formula, space group, system, functional, remark, result, expt.
tetragonal barium gold aluminum germanide Ba₂Au₄AlGe₃, No. 115, "neutral barium interstitial (Baᵢ), vs. pure elements, 30 atoms/cell", MS0, doubtful: it includes the strain energy of another functional's geometry, defect formation enthalpy ΔH_f 2.53 eV, -
AgBi2F8, C2/m, -, AM05, "doubtful: the average over energy may be far from the value at the Fermi level itself, and can even change the other way", DOS near E_F (about ±0.4 eV) 0.340 states/eV per atom, -
wurtzite AlN, -, "silver incorporated on the aluminum sublattice (AgAl), 1 of 36 replaced", LDA, doubtful: it includes the strain energy of another functional's geometry, substitutional energy 8.01 eV, -
hexagonal nickel indium antimonide Ni₆InSb, No. 187, "neutral antimony-on-nickel antisite (SbNi) (site 1 of 2), vs. pure elements, 24 atoms/cell", PBEsol, -, defect formation enthalpy ΔH_f 1.65 eV, -
hexagonal ZnMg₂BN₃, No. 194, "aluminum incorporated on the zinc sublattice (AlZn), 1 of 6 replaced", PBEsol, -, computed width of the largest electronic gap close to E_F 0.418 eV; computed E_LUMO − E_HOMO 0.000 eV, -
In3Al3P5Sb, Pm, "Pb substituting for In (next to 4 P), 1 in 6", GAM, doubtful: it includes the strain energy of another functional's geometry, substitutional energy 1.42 eV, -
Y2Ni3Cu, P63/mmc, "neutral Cu-on-Y antisite, 36-atom cell", HISS, -, DOS near E_F (about ±0.4 eV) 0.358 states/eV per atom, -
tetragonal hafnium zirconium titanium nitride HfZrTi₂N₄, No. 123, "neutral missing hafnium atom (VHf), calculated in a cell of 32 atoms", LDA, -, DOS near E_F (about ±0.4 eV) 0.353 states/eV per atom, -
MgCu2GeSe4, I-42m, -, HSE06, -, computed width of the largest electronic gap close to E_F 1.229 eV; computed E_LUMO − E_HOMO 1.229 eV, -
cubic CdBa₂PoO₆, No. 225, "phosphorus incorporated on the polonium sublattice (PPo), 1 of 4 replaced", PBEsol, -, substitutional energy -3.01 eV, -
Sn4BiTe5, I4/m, "I substituting for Te (next to 1 Bi and 5 Sn), 1 in 15", r²SCAN, -, substitutional energy 0.38 eV, -
tetragonal hafnium titanium vanadium nitride HfTi₂V₂N₅, No. 139, -, TM, -, DOS near E_F (about ±0.2 eV) 0.549 states/eV per atom, -
stannite-type SnHgCu₂Se₄, -, "titanium incorporated on the copper sublattice (TiCu), 1 of 8 replaced", PBEsol, -, computed E_LUMO − E_HOMO 0.000 eV, -
monoclinic ZrTiAu₆ intermetallic, No. 12, "sodium incorporated on the zirconium sublattice (NaZr), 1 of 4 replaced", r²SCAN, -, DOS near E_F (about ±0.4 eV) 0.576 states/eV per atom, -
tetragonal Mg₃ZnIn₂ intermetallic, No. 123, "neutral magnesium-on-indium antisite (MgIn), calculated in a cell of 24 atoms", PBEsol, -, DOS near E_F (about ±0.4 eV) 0.389 states/eV per atom, -
monoclinic Sr₅Ca₂ intermetallic, No. 15, "(001) facet, 10.6 Å thick film", PBEsol, -, workfunction 2.58 eV, -
monoclinic CoNi₂Al₄ intermetallic, No. 12, "(100) facet, 8.7 Å thick film", PBEsol, -, surface energy 1.68 J m⁻², -
tetragonal magnesium hafnium antimonide MgHfSb, No. 129, -, LDA, -, computed VBM–CBM gap 0.00 eV, -
InGa5As4Sb2, P3m1, "neutral As-on-Ga antisite (site 2 of 5), 36-atom cell, from the pure elements", PBEsol, doubtful, defect formation enthalpy ΔH_f 1.52 eV, -
tetragonal MgMn₂Rh₃ intermetallic, No. 123, "(110) facet, 8.5 Å thick film", HSE06, -, net magnetic moment μ 1.74 μ_B/atom, -
monoclinic tungsten tantalum arsenide WTaAs₃, No. 12, "(100) facet, 5.5 Å thick film", HSE12s, -, computed VBM–CBM gap 0.00 eV, -
rhombohedral CaIr₂RhAl₄ intermetallic, No. 166, "(10-10) facet, 4.9 Å thick film", PBEsol, -, DOS near E_F (about ±0.2 eV) 0.514 states/eV per atom, -
monoclinic lead mercury telluride Pb₅HgTe₆, No. 12, -, HSE06, doubtful: so small a gap may close between the k-points, computed VBM–CBM gap 0.08 eV, -
TiMnS4, P2/m, "sheet, 2 layers", rVV10, -, energy of cleavage 0.41 J m⁻², -
monoclinic tantalum vanadium nitride TaV₂N, No. 12, "(001) facet, 11.2 Å thick film", PBEsol, -, net magnetic moment μ 0.18 μ_B/atom, -
orthorhombic SrLa₅In₆ intermetallic, No. 71, "neutral indium interstitial (Inᵢ), calculated in a cell of 24 atoms", BLYP, -, DOS near E_F (about ±0.4 eV) 0.790 states/eV per atom, -
trigonal Ni₂AgCuIn₂ intermetallic, No. 156, "(11-20) facet, 8.7 Å thick film", TM, -, DOS near E_F (about ±0.2 eV) 0.598 states/eV per atom, -
oP10-CrB₄, -, "(001) facet, 5.7 Å thick film", LDA, -, workfunction 4.89 eV, -
orthorhombic WSi₃C₄, No. 42, -, r²SCAN, -, D_calc 5.849 g/cm^3; ⟨d_NN⟩ 1.921 Å; mean separation ⟨d⟩ between tungsten and its 4 closest neighbors 2.026 Å, -
chalcopyrite AlCuS₂, -, "nickel incorporated on the aluminum sublattice (NiAl), 1 of 8 replaced", DD-RSH-CAM, "doubtful: the run may have ended in a false, metastable or unconverged electronic or spin state", computed width of the largest electronic gap close to E_F 2.056 eV; computed E_LUMO − E_HOMO 0.000 eV; net magnetic moment of the simulation cell (spin only) 1.001 μB; largest local magnetic moment (spin contribution) 1.743 μB, "undoped AlCuS2 (chalcopyrite, I-42d): band gap 3.5 eV (298 K)"
orthorhombic Hf₅TaRu₆ intermetallic, No. 71, "neutral missing hafnium atom (VHf) (site 3 of 3), vs. pure elements, 24 atoms/cell", HSE06, doubtful: it includes the strain energy of another functional's geometry, defect formation enthalpy ΔH_f 3.38 eV, -
rhombohedral AlRbC₂O₆, No. 148, "neutral missing rubidium atom (VRb), vs. pure elements, 40 atoms/cell", PET-OMat-S (machine-learned potential), -, defect formation enthalpy ΔH_f 3.92 eV, -